Calculated properties

r²SCAN+SOC run on CaPbCu2As2F2 in Imma (remark: doubtful: it includes the strain energy of another functional's geometry) finished: energy of mixing from CaCuAsF and PbCuAsF in the P4/nmm structure = -4.593 meV/atom